First-principles data

- monoclinic HfO2 (P21/c), interstitial Mo, charge +2, spin 1, about Ci symmetry, nucleus: Hf with 7 O at 2.03 to 2.23 Å, 3.83 Å from the atom with the most spin, mean of 2 alike: PBEsol on HSE06 geometries (remark: hardly checked against measurements for such a metal; the ground state is unsure; the isotropic part lacks core polarization) Hf-177 isotropic HFCC 7.78 MHz, dipolar ¹⁷⁷Hf hyperfine coupling constant T (A∥ = a_iso + 2T) 0.48 MHz